Simulation summary

bare (110) facet of InP, etch step *InCl + Cl2(g) → *InCl-Cl + Cl (on 1 P), where Cl is shared with In (Cl2 splitting its Cl-Cl bond; once the site has reacted with 1 Cl2), 1.47 nm² surface cell
functional: r2SCAN+rVV10
bond length of the newly formed In–Cl bond in the product state: 2.55 Å

α-cristobalite SiO2(101) with 4.9 single silanols per nm², Ge atom (in C8H24GeO2SbSi2; bonded to 2 O and Sb, and to O of the surface) of the adsorbed product of the step O-Ge(OMe)3* + Sb(SiMe3)3 → O-Ge(OMe)2(Sb(SiMe3)2)* + SiMe3(OMe) (earlier: Ge(OMe)4 binds at O-H and loses OMe as MeOH), coverage 0.61 per nm²
functional: r2SCAN on r2SCAN+rVV10 geometries
remark: the product may have lower forms
ground-state Bader charge of Ge: 1.70 e

4H-carborundum (P63mc), nearest-neighbor Mg_Si–S_C pair, 4H polytype, charge +1, spin 1/2, on the quasi-cubic site of C and the quasi-cubic site of Si, about C1 symmetry, nucleus: C with 3 Si at 1.85 to 1.87 Å and 1 Mg at 2.10 Å, with the most spin
functional: HSE06 hybrid DFT
smallest-magnitude principal value of the ¹³C hyperfine tensor: -1.75 MHz
A(¹³C) principal value (second largest in magnitude): -1.91 MHz
largest-magnitude principal component of the carbon-13 HFC tensor: 133 MHz
core spin-polarisation contribution to the ¹³C Fermi contact term: -51.9 MHz

hydroxylated m-HfO2(-111) with terminal and bridging OH coverages of 2.3 and 2.3 nm⁻², respectively, etch step HF(g) → F (on 1 Hf) + H (on 1 O), with the surface's H-O formed, and O-H parted (HF splitting its H-F bond, starting over Hf and O), 1.31 nm² surface cell
functional: r2SCAN+rVV10
remark: not checked against measurements
product energy with respect to the separated reactants: -1.79 eV

hydrogen-terminated germanium (111) with one Ge-H bond per top-layer atom, etch step (*Ge)SiH2(OH) + HF(g) + H2O(g) → *GeH + H2O(g) + SiH2F(OH)(g) (HF breaking the last Si-Ge back bond, with H2O as the proton's relay), 1.25 nm² surface cell
functional: HSE06-D3(BJ)//r2SCAN+rVV10 with a CCSD(T) cluster correction
remark: not checked against measurements
energy change on co-adsorbing the two unreacted molecules (negative means bound): -0.80 eV
reaction energy from separated reactants to separated products: -1.08 eV
reaction energy from separated reactants to adsorbed products: -1.52 eV
E(both gaseous products desorbed) − E(both adsorbed): 0.44 eV

H/Si(110) (1 ML, one H on each top Si), Cl atom (bonded to Si of the surface; one of 2 alike) of reacted Cl2 (split into 2 × Cl (on Si)), at a coverage of 0.80/nm²
functional: PBEsol ΔSCF on r2SCAN+rVV10 geometries
remark: not checked against measurements; other products may be lower
Cl 2p3/2 core-level shift with respect to Cl bound to another Cl in gaseous Cl2: -3.99 eV

Si2N2O, recoiling N atom, sinoite structure, axes c < b < a, bonded to 3 Si, 200-atom cell at 0 K, kicked along [-0.82 0.89 1], 38° from pointing at a bonded neighbour, on a line that passes 1.0 Å from the O atom 2.5 Å ahead
functional: r2SCAN molecular dynamics
remark: this method missed its lab check in oxides; from the kinematics of one head-on collision with a free atom
E_min of H ions to transfer E_d (any surviving defect): 78.6 eV
E_min of He ions to transfer E_d (any surviving defect): 28.5 eV
E_min of B ions to transfer E_d (any surviving defect): 20.0 eV
E_min of F ions to transfer E_d (any surviving defect): 20.2 eV
E_min of Ar ions to transfer E_d (any surviving defect): 25.6 eV
E_min of As ions to transfer E_d (any surviving defect): 37.1 eV

amorphous Ta40W35Si25 with one added Y atom, atom relaxed after insertion at the largest voids, unweighted mean over sites
functional: PBEsol on r2SCAN geometries
remark: the same calculation in r2SCAN missed its lab check; a learned potential made the glass; some hops end in hardly any well; single hops understate the barrier to diffusion
activation energy of the lowest-barrier elementary jump: 2.45 eV
solution energy at the saddle point of the lowest-barrier hop, relative to bulk Y: 4.88 eV